First-principles data

Q: What does PBEsol give for a (11-20)-oriented Ge5S2Se2Te surface (space group R3m, no. 160) (film 7.8 angstroms in thickness)?
A: The electron affinity χ is 4.12 eV.